{"compound": "amorphous InGaZnO4 with a low mass density of 5.53 g cm⁻³", "system": "O atom (neighbours Zn at 1.87 Å (which has 4 O), In at 2.03 Å (4 O), In at 2.09 Å (4 O); 2.02 Å from the defect) at an O vacancy holding one H (charge 0; as H on metal; the missing O was bonded to 3 In and 1 Zn; nearest metals In at 1.8 Å, Zn at 2.2 Å, In at 2.5 Å, In at 2.7 Å and In at 2.8 Å)", "method": "LAK on r²SCAN geometries", "remark": "a learned potential made the glass; it may ionize in a larger cell; this form is never the stable one in HSE06", "integrated s spin density within the atom's PAW sphere [electrons]": 0.004, "p-orbital spin population in the atom's PAW sphere [electrons]": 0.053}